Simulation summary

We ran DFT (PBE) on the (010) face of orthorhombic SnCd2O4 (thickness t = 5.0 Å) and found that its EA is 4.74 eV.
When SiO2 (phase not stated) is measured, the electron affinity is 0.9 eV. When the (100) face of alpha-cristobalite SiO2 (P4_12_12) (thickness t = 7.6 Å) is calculated with HSE06@PBE, the EA is 1.89 eV.
We ran DFT (LDA) on a (110) slab of SnO2 (about 7 Å thick, with zirconium in place of the outermost tin) and found that its EA is 4.14 eV.
Experiment gives Si3N4 (amorphous) an electron affinity of 2 eV. We ran HSE06@PBE on the (0001) face of beta-Si3N4 (thickness t = 4.4 Å) and found that its EA is 4.07 eV.
When an ultrathin sheet of SnZrS4 (P2/m) (number of layers: 3) is calculated with hybrid DFT (HSE06), the EA is 6.22 eV.
We ran HSEsol on the (11-20) face of TiSiC2 (P3m1) (thickness t = 8.1 Å) and found that its EA is 3.03 eV.
We ran DFT (PBE) on the (10-10) surface of wurtzite BP (P63mc) (8.3 Å film) and found that its EA is 4.44 eV.
When the (11-20) face of AlGa2P2Sb (P3m1) (thickness t = 8.0 Å) is calculated with DFT (PBE), the EA is 4.12 eV.
In the lab, CdTe (zinc blende, F-43m) shows an electron affinity of 4.28 eV (300 K). When the (110) face of CdTe (thickness t = 9.4 Å) is calculated with DFT (PBE), the EA is 3.95 eV.
We ran DFT (PBE) on an ultrathin sheet of PbBr2 (P-3m1) (thickness 1 layer) and found that its EA is 4.17 eV.
Experiment gives GaSb (cubic, F-43m) an electron affinity of 4.06 eV (300 K). We ran DFT (PBEsol) on the (10-10) surface of wurtzite GaSb (P63mc) (7.5 Å film) and found that its EA is 4.09 eV.
We ran DFT (PBEsol) on the (11-20) face of ordered Sr0.5Ca0.5F2 (R-3m) (thickness t = 7.9 Å) and found that its EA is 0.98 eV.
When the (11-20) face of ordered Mg0.5Zn0.5O (P3m1) (thickness t = 6.5 Å) is calculated with hybrid DFT (HSE06), the EA is 2.98 eV.
When the (11-20) face of Zn2CaP2 (P-3m1) (thickness t = 8.0 Å) is calculated with WC, the EA is 2.91 eV.
When the (010) face of ordered Sb2Se0.5Te2.5 (Cm) (thickness t = 8.5 Å) is calculated with DFT (PBE), the EA is 4.02 eV.
We ran DFT (PBEsol) on the (11-20) face of Al2NP (R3m) (thickness t = 3.4 Å) and found that its EA is 3.11 eV.
In the lab, AgBr (Fm-3m) shows an electron affinity of 3.5 eV (p-type). When the (11-20) face of wurtzite AgBr (thickness t = 4.4 Å) is calculated with DFT (PBEsol), the EA is 3.76 eV.
We ran PBE0@PBE on the (110) face of HP3-SiS2 (thickness t = 5.7 Å) and found that its EA is 3.83 eV.
We ran MS2 on the (010) face of GaIn3P2As2 (Cm) (thickness t = 10.4 Å) and found that its EA is 4.17 eV.
We ran DFT (PBEsol) on the (11-20) face of Al3In2As4Sb (R3m) (thickness t = 8.4 Å) and found that its EA is 4.12 eV.
When the (0001) surface of Al2S3 (R-3c) (10.9 Å film) is calculated with DFT (PBEsol), the EA is 5.68 eV.
When the (10-10) face of ScInS3 (P6_3/mmc) (thickness t = 10.8 Å) is calculated with DFT (PBE), the EA is 4.79 eV.
Experimentally, AlAs (F-43m) has an electron affinity of 3.5 eV (300 K). We ran WC on the (110) face of AlAs (thickness t = 16.1 Å) and found that its EA is 4.34 eV.
When the (001) surface of KNaTe (Pnma) (13.9 Å film) is calculated with DFT (r2SCAN), the EA is 1.25 eV.
When an ultrathin sheet of ordered MoS1.5Se0.5 (Cm) (thickness 1 layer) is calculated with r2SCAN+D3(BJ) (remark: doubtful), the EA is 4.03 eV.
We ran DFT (r2SCAN) on the (11-20) face of ordered Si0.5Ge0.25Sn0.25 (R3m) (hydrogen-terminated film, 4.1 Å thick) and found that its EA is 2.90 eV.
We ran r2SCAN+D3(BJ)-ATM on the (001) surface of ThGeO4 (I41/a) (11.5 Å film) and found that its EA is 2.50 eV.
We ran DFT (PBEsol) on the (100) face of AlScO3 (C2/m) (thickness t = 6.2 Å) and found that its EA is 2.15 eV.
We ran HSE06@PBE on a (100) slab of ZrO2 (roughly 7 angstroms thick) and found that its EA is 3.20 eV.
We ran DFT (r2SCAN) on the (110) face of zincblende Si0.5Ge0.5 (hydrogen-terminated film, 13.9 Å thick) and found that its EA is 3.42 eV.
When the (11-20) surface of AgTaO3 (R-3c) (5.5 Å film) is calculated with DFT (PBEsol), the EA is 3.45 eV.
We ran DFT (PBEsol) on the (111) face of PtNa2H6 (Fm-3m) (thickness t = 12.5 Å) and found that its EA is 2.12 eV.